First-principles data

monoclinic gallium sesquioxide, Ca at the Ga position paired with N at the O position, charge +3, spin 1/2, on the O site with 3 Ga at a mean 1.91 Å and the Ga site with 6 O at a mean 2.00 Å, about C1 symmetry, nucleus: N with 2 O at 1.33 to 1.36 Å and 1 Ga at 2.24 Å, part of the defect and with the most spin
functional: hybrid DFT (HSE06)
smallest-magnitude principal value of the ¹⁴N hyperfine tensor: 3.75 MHz
principal component of A(¹⁴N) with the second-largest magnitude: 4.78 MHz
largest-magnitude principal value of the ¹⁴N hyperfine tensor: 120 MHz
core spin-polarisation contribution to the ¹⁴N Fermi contact term: -38.3 MHz

single Cs atom on free-standing monolayer 1H-WSe2 with a V_WSe6 vacancy complex (one W and its six Se neighbours missing), adsorption geometry, 74-atom sheet under periodic boundary conditions
functional: r2SCAN+rVV10
HOMO level, with the atom-side vacuum level as zero: -4.74 eV
LUMO energy relative to the vacuum level on the atom's side: -4.54 eV

polar o-phase ZrO2 (Pca21, No. 29) with anion-site fractions of 1.56% N and 1.56% Cl, crossing pathway (O through the cation planes, via Pbcm), uniform ferroelectric switching in a Zr32O62NCl supercell at zero stress
functional: HSE06 on r2SCAN+rVV10 geometries
computed band-gap energy (at the transition state): 5.07 eV

Mg diffusion along the Σ9 (221)[1-10] symmetric tilt grain boundary in fcc Cu
functional: DFT (r2SCAN)
remark: this method missed its lab check; may depend on the cell's width
change in diffusion activation energy from bulk to boundary (direction of lowest activation energy): -0.93 eV
minimum Qgb plus segregation energy, relative to lattice diffusion: -1.25 eV

rock salt Al0.75Sc0.25N with As on 2.08% of the anion sites, relaxed lattice parameters and positions (zero stress), one Al36Sc12N47As SQS, no configurational averaging
functional: r2SCAN+rVV10
V/N_cation: 18.55 Å3

gas-phase silylation Mo((CH3)3CN)2Cl2 + SiH4 → Mo((CH3)3CN)2(SiH3)Cl + HCl
functional: PW6B95-D3(BJ)//ωB97X-D3(BJ)
remark: not checked against measurements
enthalpy of activation at 298 K (singlet pathway, from separated reactants): 124.3 kJ/mol

vanadium disilicide (VSi2) [P6222, #180], V_Si–Br complex
functional: DFT (r2SCAN)
remark: not checked against measurements; the lowest interstitial has a host atom off its site, which may take a high barrier to reach; in the undisturbed crystal it would dissolve less, bind to vacancies much more strongly and perhaps move faster
log10 of the vacancy concentration per host atom required to trap 50% of the Br at 100 °C: -90.5
log10 of the vacancy concentration per host atom required to trap 50% of the Br at 400 °C: -50.1
log10 of the vacancy concentration per host atom required to trap 50% of the Br at 800 °C: -31.3

extra nickel atom in sp² amorphous BN, total cell charge 0, mean over cells of the lowest-energy site
functional: PBEsol on r2SCAN geometries
remark: not checked against measurements; the glass is a bond-switching model; the glass settled further in some cells
heat of solution relative to bulk Ni: 0.89 eV
E_sol (ref. free Ni atom): -4.57 eV